Computed values

Sn5Mn8 (space group Pnma, orthorhombic)
functional: r2SCAN, Reuss's bound at 300 K
Reuss bulk modulus at 300 K by r2SCAN: 60.3 GPa

RuMg2Si2 (space group C2/m, monoclinic)
functional: DFT-r2SCAN
London penetration depth without defects in r2SCAN, with any correction for spin-orbit coupling: 64 nm
coherence length without defects in r2SCAN, with any correction for spin-orbit coupling: 2154 nm
product of λ and the phonons' mean square energy in r2SCAN, with any correction for spin-orbit coupling: 283 meV²
logarithmic mean energy of the phonons that couple in r2SCAN, with any correction for spin-orbit coupling: 22.2 meV

Fe3Cu2S10 (space group P1, triclinic)
functional: DFT-r2SCAN
shear modulus: 87 GPa
Young's modulus: 209 GPa

InSbSe (space group Pnma, orthorhombic), temperature: 600, bands: hse06, carriers: holes, doping: 19
functional: AMSET without the carriers' screening of phonons (r2SCAN's bands fitted to HSE06's, with spin-orbit coupling)
mobility of holes at 600 K by AMSET: 16 cm²/(V s)
mobility of holes at 600 K by AMSET along the second-best axis: 15 cm²/(V s)
share of polar phonons in the pure crystal's scattering of holes at 600 K: 95 %
rate at which polar phonons scatter holes in the pure crystal at 600 K: 151.3 per ps
mobility with 10¹⁹ holes per cm³ at 600 K by AMSET: 13 cm²/(V s)
conductivity with 10¹⁹ holes per cm³ at 600 K by AMSET: 21 S/cm

SnGeS3 (space group P2_1/c, monoclinic)
functional: HSE06, with r2SCAN's spin-orbit correction
calculated band gap in the photodiode: 2.16 eV

Zn4Zr5 (space group I4/mmm, tetragonal)
functional: DFT-r2SCAN
shear modulus: 50 GPa
Young's modulus: 131 GPa

Li2GaAlS4 (space group I-4)
functional: DFT-HSE06
magnetic moment: 0.00 μB per atom

HfY2O5 (space group Cmcm, orthorhombic)
functional: r2SCAN, harmonic
lowest optical phonon at Γ (negative if imaginary) by r2SCAN: 74 cm⁻¹
highest phonon at Γ without the LO shift by r2SCAN: 715 cm⁻¹
lowest phonon among the waves that double the cell (negative if imaginary) by r2SCAN: 33 cm⁻¹
most imaginary phonon (negative, or 0 if there is none) by r2SCAN: 0 cm⁻¹
top of the phonon spectrum by r2SCAN: 771 cm⁻¹
mean phonon frequency by r2SCAN: 334 cm⁻¹

(001) Au2BaGeSe4 surface (space group I222, orthorhombic)
functional: r2SCAN+rVV10
surface energy: 0.30 J/m²

LaAsO4 (lanthanum arsenate) (space group I4_1/amd, tetragonal)
functional: DFT-HSE06
calculated least direct gap: 6.13 eV

Pb2MgLi6 (space group P-3m1, trigonal)
functional: DFT-r2SCAN
spin polarisation of the current, negative for the minority spin: 0.00 %
lowest plasma frequency of any direction: 2.63 eV
highest plasma frequency of any direction: 3.35 eV
resistivity times mean free path: 32.7 10⁻¹⁶ Ω m²
resistivity times mean free path, along the best axis: 28.8 10⁻¹⁶ Ω m²
resistivity times mean free path, along the worst axis: 45.2 10⁻¹⁶ Ω m²

(10-10) Al2C3N6 surface (space group R-3c, rhombohedral)
functional: r2SCAN+rVV10
surface energy: 0.83 J/m²

ZnCN2 (space group I-42d)
functional: PBEsol, with HSE06's band energies
size of the Seebeck coefficient with 10¹⁸ electrons per cm³, by that model: 420 μV/K
electrons' density-of-states mass on HSE06's bands: 0.79 mₑ

ZnMg2Te3 (space group Cc, monoclinic)
functional: DFT-HSE06
calculated least direct gap: 2.87 eV
calculated band gap with spin-orbit coupling: 2.58 eV

SrLaTa2O3N3 (space group P1)
functional: DFT-HSE06
calculated band gap: 2.04 eV

Cd2HgSe2S (space group Cmc2_1, orthorhombic)
functional: derived from AMSET without the carriers' screening of phonons (r2SCAN's bands fitted to HSE06's, with spin-orbit coupling), and from the phonons' Boltzmann equation (r2SCAN+rVV10)
peak figure of merit with holes at 600 K for the lattice scaled from 300 K: 0.6